First-principles data

We ran r²SCAN + T-matrix and Boltzmann transport on a Rh-for-C substitution (Rh_C) in 3C-carborundum (space group F-43m) (+1 charge state, 1 × 10²⁰ defects per cm³, excluding phonon scattering by free carriers) (remark: this method missed its lab check on dopants that give free carriers) and found that its mean phonon-defect scattering rate from the mass change alone (2 THz) is 0.86 ns⁻¹, its mean phonon-defect scattering rate from the mass change alone (3 THz) is 6.5 ns⁻¹, its mean phonon-defect scattering rate from the mass change alone (4 THz) is 42 ns⁻¹, its mean phonon-defect scattering rate from the mass change alone (6 THz) is 360 ns⁻¹, its mean phonon-defect scattering rate from the mass change alone (8 THz) is 91 ns⁻¹ and its mean phonon-defect scattering rate from the mass change alone (12 THz) is 70 ns⁻¹.

We ran PBEsol (partly with r²SCAN force constants) + T-matrix and Boltzmann transport on a substitutional Cu dopant (Cu_C) in diamond (carbon) (charge q = 0, 2S = 3, n_def = 1×10²⁰ cm⁻³) (remark: the same calculation in r2SCAN missed its lab check; leaves out scattering by the defect's spin or reorientation; from a small supercell, whose images affect the defect strongly) and found that its mean phonon-defect scattering rate from the mass change alone (4 THz) is 1.1 ns⁻¹, its mean phonon-defect scattering rate from the mass change alone (6 THz) is 9.0 ns⁻¹, its mean phonon-defect scattering rate from the mass change alone (8 THz) is 71 ns⁻¹, its mean phonon-defect scattering rate from the mass change alone (12 THz) is 270 ns⁻¹, its mean phonon-defect scattering rate from the mass change alone (16 THz) is 77 ns⁻¹ and its mean phonon-defect scattering rate from the mass change alone (24 THz) is 77 ns⁻¹.